Calculated properties

Calculations on Nd₂Zn₆PbGe₂ (space group Amm2, #38) with r2SCAN yield a shear modulus of 46 GPa and a Young's modulus of 115 GPa. With Boltzmann equation in PET-MAD, on a structure that the potential relaxed and DFT didn't, we obtain for Ag6Cd3As4S12 (space group R3) (temperature: 300) a mean width of the phonons, as a share of their frequency, at 300 K by the Boltzmann equation in a learned potential of 11.32 %.